First-principles data

Formula	Space group	Method	Remark	Enthalpy of formation [eV atom⁻¹]
WHfSi2	Pmc21, #26	LAK	doubtful: it includes the strain energy of another functional's geometry	-0.23
PbGeBr2I2	R-3m	rev-vdW-DF2	-	-0.84
Li2TlAl	Fm-3m, #225	vdW-DF2	-	-0.12
InBN2	Cm	PET-OMAD-S (machine-learned potential)	-	-0.06
PNbS4	I-4, #82	GGA-PBEsol	-	-0.35
Ag2CeAs2	P-3m1, #164	PET-OMat-S (machine-learned potential)	-	-0.61
ZrTaSi	Pnma, #62	MACE-MPA-0 (machine-learned potential)	-	-0.74
InAlO3	Pm-3m, #221	optB86b-vdW	-	-2.09